A Pb_B center in h-BN (on 1 of 24 sublattice sites) was studied in r2SCAN+rVV10, where its net spin moment of the cell equals 1 μB and its largest spin moment on one atom equals 0.170 μB.
A neutral In_As center (site 2 of 2) in As₂GaIn (C222, #21) (24-site supercell) was studied in rVV10, where its net spin moment of the cell equals 0.002 μB and its largest spin moment on one atom equals 0.000 μB.
Mn substituting for Cd (site 1 of 2) in Mg2BeCdS4 (R3m) (1 in 6) was studied in r2SCAN+rVV10, where its net spin moment of the cell equals 5 μB and its largest spin moment on one atom equals 4.290 μB.
Within DFT-LDA, a Ga_Zn center (site 1 of 2) in In₂S₅Zn₂ (R3m, #160) (on 1 of 8 sublattice sites) (remark: doubtful) is found to have a net spin moment of the cell of 0.329 μB and a largest spin moment on one atom of 0.092 μB.
F substituting for O (site 3 of 3) in Y3PO3 (P-1) (1 in 12) was studied in DFT (PBEsol) (remark: doubtful), where its net spin moment of the cell equals 0.424 μB and its largest spin moment on one atom equals 0.021 μB.
Within PBEsol+SOC, a neutral Mg vacancy in RbMg4P2As (P4/mmm) (32-atom cell) (remark: doubtful: the moment doesn't fit the electron count, so bands are partly filled on this k-mesh) is found to have a net spin moment of the cell of 0.744 μB, a largest spin moment on one atom of 0.096 μB and a largest orbital moment on one atom, in size of 0.002 μB.
Within r2SCAN+D3(BJ), Au substituting for Zn in ZnGa2S4 (P-42m) (1 in 4) is found to have a net spin moment of the cell of 1 μB and a largest spin moment on one atom of 0.210 μB.
Substitutional boron on the zinc site in Rb₂ZnPo₂ (Ibam) (1 of 6 replaced) was studied in r2SCAN meta-GGA, where its net spin moment of the cell equals 1 μB and its largest spin moment on one atom equals 0.242 μB.
Within r2SCAN meta-GGA, a neutral V_Rb center in Cl₂Rb (I4/mmm, #139) (30-site supercell) is found to have a net spin moment of the cell of 1 μB and a largest spin moment on one atom of 0.173 μB.
Within DFT-LDA, a neutral V_Br center in Br₄I₂PdRb₂ (I4/mmm, #139) (36-site supercell) is found to have a net spin moment of the cell of 1 μB and a largest spin moment on one atom of 0.379 μB.
Within DFT-LDA, Bi substituting for S in Ag2CdSnS4 (I-42m) (1 in 16) (remark: doubtful) is found to have a net spin moment of the cell of 0.409 μB and a largest spin moment on one atom of 0.094 μB.
Ga substituting for C (site 1 of 2) in K3ReC4N4O2 (P-1) (1 in 8) was studied in PBEsol+SOC, where its net spin moment of the cell equals 0.997 μB, its largest spin moment on one atom equals 0.550 μB and its largest orbital moment on one atom, in size equals 0.007 μB.
Within r2SCAN meta-GGA, a neutral V_In center (site 5 of 6) in In₂NP (Cm, #8) (36-site supercell) (remark: doubtful: the moment doesn't fit the electron count, so bands are partly filled on this k-mesh) is found to have a net spin moment of the cell of 2.256 μB and a largest spin moment on one atom of 0.715 μB.
Within BLYP, a Ga_Si center in Fe₃NbO₁₄Si₂Sr₃ (P321, #150) (on 1 of 6 sublattice sites) (remark: not the ground state) is found to have a net spin moment of the cell of 44 μB and a largest spin moment on one atom of 3.875 μB.
A Sb_Se center (site 7 of 7) in Cd₄Se₇TeZn₄ (P3m1, #156) (Sb doping level: 4.76%) was studied in DFT (PBEsol) (remark: doubtful), where its net spin moment of the cell equals 0.101 μB and its largest spin moment on one atom equals 0.019 μB.
A neutral Vac_Fe center (8-fold site) in CrFe₃V₄ (P4/mmm, #123) (32-site supercell) was studied in DFT (PBEsol) (remark: doubtful), where its net spin moment of the cell equals 2.203 μB.
N substituting for S (next to 2 S) in KTlS3 (Cc) (1 in 18) was studied in DFT (PBEsol), where its net spin moment of the cell equals 1 μB and its largest spin moment on one atom equals 0.343 μB.
Within mBJ, C substituting for N (site 5 of 7) in Al3B4N7 (R3m) (4.76% C) is found to have a net spin moment of the cell of 1 μB and a largest spin moment on one atom of 0.392 μB.
Ga substituting for Ge in Sr3GeO5 (I4/mcm) (1 in 4) was studied in r2SCAN meta-GGA, where its net spin moment of the cell equals 1 μB and its largest spin moment on one atom equals 0.231 μB.
Within TASK, a Cr_Ga center in rock-salt GaN (on 1 of 27 sublattice sites) is found to have a net spin moment of the cell of 3.003 μB and a largest spin moment on one atom of 3.123 μB.
Within PBEsol+SOC, a Nb_In center in delafossite CuInO₂ (R-3m, #166) (on 1 of 7 sublattice sites) (remark: doubtful: the moment doesn't fit the electron count, so bands are partly filled on this k-mesh) is found to have a net spin moment of the cell of 0.882 μB, a largest spin moment on one atom of 0.621 μB and a largest orbital moment on one atom, in size of 0.037 μB.
Within r2SCAN meta-GGA, an As_O center (next to 1 Ge) in Bi₂Ge₃O₉ (P6₃/m, #176) (on 1 of 18 sublattice sites) is found to have a net spin moment of the cell of 1 μB and a largest spin moment on one atom of 0.392 μB.
Within DFT-LDA, a neutral Sn-on-Mn antisite in MnB2SnO6 (R-3) (40-atom cell) is found to have a net spin moment of the cell of 15 μB and a largest spin moment on one atom of 4.807 μB.
Within vdW-DF2, a neutral Heᵢ center in AlF₆MnTl (P312, #149) (27-site supercell) is found to have a net spin moment of the cell of 15 μB and a largest spin moment on one atom of 4.547 μB.